Calculated properties

crystal, system, theory, remark, transition-state energy of a proton's move on adsorption (relative to the separated reactants) [eV]
"AlN(0001), with NH2 on three in four of the top Al atoms and NH3 on the rest", "reaction N-H* + MoF6 → N-MoF5* + HF, 1.00 nm² cell", rev-vdW-DF2//r²SCAN+rVV10, "r2SCAN+rVV10 missed its lab check on barriers; a lower path may exist; a proton moves first, over the path's highest saddle; the polar slab has an unscreened field", 0.24
amorphous Ta2O5 with 4.7 OH per nm², "reaction O-H* + MoOF4 → O-MoF4(OH)*, 1.27 nm² cell", rev-vdW-DF2//r²SCAN+rVV10, "r2SCAN+rVV10 missed its lab check on barriers; a lower path may exist; a proton moves first, over the path's highest saddle; one patch of a glass that a learned potential made; the slab has a lower form", -0.95
amorphous HfO2 surface bearing 6.7 OH groups per nm², "reaction SiPh(OMe)3 → SiPh(OMe)2* + OMe* (SiPh(OMe)3 = trimethoxy(phenyl)silane), simulation cell cross-section 1.19 nm²", optB88-vdW//r²SCAN+rVV10, "r2SCAN+rVV10 missed its lab check on barriers; a lower path may exist; a proton moves first, over the path's highest saddle; one patch of a glass that a learned potential made", -1.14